First-principles data

According to DFT (PBEsol), orthorhombic Ta4CoCu3Al4 in Amm2, no. 38 has a mean density of states in a window of roughly ±0.4 eV centred on EF of 0.736 states/eV per atom.
At the r2SCAN meta-GGA level, tetragonal CsO2 (+1.2% biaxial strain in the (001) plane) shows a lattice strain Δd/d0 of the (001) planes of -0.161 %.